Task: estimate the PBE0-D3(BJ)//ωB97X-D3(BJ) result for the gas-phase dissociative electron attachment e⁻ + BEtCl → BEt + Cl⁻ (remark: not checked against measurements).
Answer: thermochemical threshold at 0 K 0.90 eV

Q: What does transition-state theory on optB88-vdW//r2SCAN+rVV10 give for H2 adsorbed on a full inhibitor layer of bis(dimethylamino)dimethylsilane (bound by SiMe2(NMe2)2 + H* → SiC4H12N* + C2H7N; 2.0 per nm²) on (0001) surface of β-Si3N4 with 6.0 OH and 6.0 NH groups per square nanometre (in-plane cell area 1.50 nm², pressure of the gas 10 Pa) (remark: r2SCAN+rVV10 missed its lab check on layers' densities and losses; the slab has a lower form)?
A: The log10 of the equilibrium fractional coverage of the molecular (non-dissociated) precursor state at 250 °C, ignoring its reactions is -6.0.

Task: estimate the PBE0-D3(BJ)//ωB97X-D3(BJ) result for the gas-phase electron-impact dissociative ionization e + AsOBr → AsBr⁺ + O + 2e (remark: not checked against measurements).
Answer: thermochemical threshold at 0 K 13.71 eV

Q: What does RPBE give for the hop of a single Sn impurity into an adjacent W vacancy in cubic W in Im-3m (2.74 Å hop along (0.5, 0.5, 0.5) in fractional coordinates) (remark: not checked against measurements)?
A: The migration barrier is 0.39 eV.

Task: estimate the PBE0-D3(BJ)//ωB97X-D3(BJ) result for the gas-phase electron-impact dissociative ionization e + Si2Cl6 → Si(SiCl3)Cl2⁺ + Cl + 2e (remark: not checked against measurements).
Answer: thermochemical threshold at 0 K 12.10 eV

Q: What does ωB97X-D3(BJ) give for the gas-phase reaction SiCl3(CH2CH2CH3) + cyclo[OSiH2OSiH2] → SiCl2(CH2CH2CH3)(OSiH2OSiH2Cl) (second reactant: a molecular model of a siloxane ring of two Si; surface modeled: silica)?
A: The molar reaction entropy Δ_rS at T = 298 K and p = 1 bar is -147.0 J/(mol K) and the zero-point vibrational energy contribution to the heat of reaction is 4.4 kJ mol⁻¹.

Task: estimate the ωB97M-V//ωB97X-D3(BJ) result for the gas-phase dissociative ionization e⁻ + PHEt → PEt + H⁺ + 2 e⁻ (remark: not checked against measurements).
Answer: thermochemical threshold at 0 K 16.71 eV

Q: What does rev-vdW-DF2 give for O out-diffusion at the Rh(111) surface (1.8 × 10¹⁴ O atoms/cm², migration from the most favorable site 2.15–4.3 Å deep to the most favorable one no deeper than 2.15 Å)?
A: The overall energy barrier without zero-point correction is 1.83 eV, the ΔZPE‡ is -0.05 eV and the pre-exponential factor k_0 of the rate coefficient at 300 °C is 1.1e+13 s⁻¹.

Task: estimate the r2SCAN meta-GGA result for the coincidence interface of Ir(111) with Ti-terminated TiN(111) (commensurate 16:13 interface supercell, rotated 13.9°, TiN strained 0.8%/0.8%) (remark: an idealized interface).
Answer: lowest formation energy of an interfacial Ir vacancy (against bulk Ir) 1.25 eV and lowest formation energy of an interfacial Ir interstitial (against bulk Ir) 4.65 eV

Task: estimate the scalar-relativistic Hartree-Fock result for a single gas-phase pair of neutral He and Pb atoms (head-on approach along the lowest potential curve found, at the stated c.m. energy) (remark: not checked against measurements; lacks spin-orbit coupling, which matters here).
Answer: r_min at 1 eV 1.885 angstrom, r_min at 3 eV 1.577 angstrom, r_min at 10 eV 1.260 angstrom, r_min at 30 eV 0.991 angstrom and r_min at 100 eV 0.712 angstrom

Q: What does r2SCAN meta-GGA give for substitutional Cu on Al sites at the RuAl(110)/TiN(111) interface (Ti-terminated TiN) (area per solute 1.64 nm², supercell with 13:21 surface cells, rotation angle 11.3°, in-plane strains in TiN of 1.7% and -1.2%) (remark: not checked against measurements; an idealized interface, with no sites tried inside the TiN; the conductor would break within itself first)?
A: The bulk-to-free-surface segregation energy of a substitutional solute, bulk RuAl to RuAl fracture surface (negative ⇒ segregation favoured) is -0.28 eV.

Task: estimate the PBEsol + transition-state theory with r2SCAN vibrations result for monoclinic AuAl in P2_1/m (Al-rich by 0.2 at.%, β = 92°) (remark: the same calculation in r2SCAN missed its lab check on diffusion in compounds; a lower path may exist).
Answer: Arrhenius activation energy at 300 °C of the net-transport (not tracer) diffusivity of whole formula units (across (100)) 1.85 eV, log10 of the net-transport (not tracer) diffusivity of whole formula units in cm²/s at 100 °C (across (100)) -26.6, log10 of the net-transport (not tracer) diffusivity of whole formula units in cm²/s at 300 °C (across (100)) -17.7 and log10 of the net-transport (not tracer) diffusivity of whole formula units in cm²/s at 400 °C (across (100)) -15.3

Q: What does B2GP-PLYP-D3(BJ)//ωB97X-D3(BJ) give for gaseous CH2FCl (name: chlorofluoromethane) (remark: not checked against measurements; not a one-electron transition, so may not be a spectrum's first strong band)?
A: The anion vertical detachment energy (anion consists of loosely bound fragments) is 3.89 eV.

Task: estimate the r2SCAN-D4//ωB97X-D3(BJ) result for gaseous GeH3Cl (name: chlorogermane) (remark: not checked against measurements).
Answer: adiabatic IP 10.78 eV, adiabatic electron affinity 0.30 eV and anion vertical electron detachment energy (VEDE) 2.21 eV

Q: What does HISS give for an N DB with two Si back bonds near the Si2N2O/(001) Si interface (depth in a-Si2N2O = 3.2 Å, relative to interface 2) (remark: one site in one model; the same calculation in HSE06 missed its lab check)?
A: The trap energy E_T − E_V for the 0/-1 transition, referenced to the Si valence band is 0.16 eV.

Task: estimate the transition-state theory on ωB97M-V//r2SCAN+rVV10 result for the reaction O-[C4H12NSi]* + Hf(MeCp)2Me2 → O-Hf(MeCp)2Me* + [C4H12NSi]Me (Hf(MeCp)2Me2 = dimethylbis(methylcyclopentadienyl)hafnium) at a full inhibitor layer of bis(dimethylamino)dimethylsilane (bound by SiMe2(NMe2)2 + H* → SiC4H12N* + C2H7N; 1.7 per nm²), less one molecule per cell, on amorphous HfO2 with 6.7 OH per 100 Å² of surface (in-plane cell area 1.19 nm², pressure of the gas 10 Pa) (remark: not checked against measurements; an unconfirmed saddle; one patch of a glass that a learned potential made; other bonds change too; with estimated vibrations).
Answer: log10 of the surface reaction rate constant relative to the adsorbed state, k in s⁻¹, T = 250 °C -16.5

Task: estimate the RPBE//rev-vdW-DF2 result for the reaction N2H4* → NH2NH* + H* on Ru(0001) precovered with 1.9 (EtCp) per nm² (1.59 nm² cell) (remark: the reactant is unbound in this method, so this means little).
Answer: transition-state energy relative to the adsorbed reactant 1.00 eV

Task: estimate the ωB97M-V//ωB97X-D3(BJ) result for SiF3(NH2)⁺ → F⁺ + SiF2(NH2) in the gas phase (remark: not checked against measurements).
Answer: E_diss at 0 K 13.80 eV

Task: estimate the r2SCAN + Boltzmann transport with a constant mean free path result for orthorhombic LuPt in Pnma (r2SCAN-relaxed structure, b < c < a) (remark: not checked against measurements).
Answer: [ρ(B) − ρ(0)]/ρ(0) (orbital, B ⊥ J, mean of three axes, Bλ = 100 T nm) 1.9 %, [ρ(B) − ρ(0)]/ρ(0) (orbital, B ⊥ J, mean of three axes, Bλ = 1000 T nm) 48 %, orbital LMR at B × MFP = 100 T nm (mean of three axes) 1.1 % and orbital LMR at B × MFP = 1000 T nm (mean of three axes) 23 %

Q: What does DFT-LDA give for polar orthorhombic (Pca21) Hf0.5Zr0.5O2 with Y on 6.25% of the cation sites and compensating vacancies on 1.56% of the O sites ((001) film at -1% biaxial strain, one quasi-random Hf15Zr15Y2O63 cell) (remark: not checked against measurements)?
A: The cell parameter a is 5.155 angstrom, the unit-cell dimension along the b axis is 4.962 angstrom and the c-axis lattice constant is 5.079 angstrom.

Q: What does r2SCAN meta-GGA give for cubic Si in Fd-3m (isotropic in-plane tensile strain, (111) orientation, out-of-plane lattice spacing optimized)?
A: The volume strain ε_V at 24% in-plane biaxial strain is 44.3 %.

Q: What does r2SCAN+rVV10 give for an isolated Ir adatom on clean β-Mo2N(001) (no reaction with the surface) (remark: this method missed its lab check; rests on an intact structure that is metastable against reacting with the surface; the slab's magnetism may be an artefact)?
A: The adatom binding energy E_b, free-atom reference (positive = bound) is 6.41 eV.

Q: What does HSE06 hybrid DFT give for a Ge monovacancy in the vicinity of the Si0.75Ge0.25(001)/SiO2 interface with Si0.75Ge0.25 epitaxially strained to Si (2.1 angstroms inside the Si0.75Ge0.25 from interface 1, at a site with 1 Ge and 3 Si bonds) (remark: one site in one model; one charge is only metastable; the defect moves or rebonds away from this site; includes a wider rearrangement of the stack; this method missed its lab check; includes rebonding)?
A: The trap energy E_T − E_v in Si0.75Ge0.25 band-edge reference, vertical transition +1 → 0 is 0.55 eV, the ionic relaxation energy in charge state 0 after a vertical transition from charge state +1 is 0.77 eV and the ΔQ = (Σ m_i ΔR_i²)^½ between charge states +1 and 0 is 15.0 amu^½ Å.

Q: What does PBEsol + Boltzmann transport with a constant mean free path give for C40 TaSi2 in P6_222 (geometry optimized at the r²SCAN level) (remark: the same calculation in r2SCAN missed its lab check; the mean Hall coefficient's sign depends on the scattering that is assumed)?
A: The 295 K ordinary Hall coeff. (low field, B along a, − for electrons, + for holes) is 1.23 ×10⁻¹⁰ m³/C, the low-field ordinary R_H (295 K, H ∥ c) is 4.72 ×10⁻¹⁰ m³/C and the ordinary Hall coefficient R_0 in the weak-field limit at 295 K, averaged over directions (negative for electron-like carriers) is 2.40 ×10⁻¹⁰ m³/C.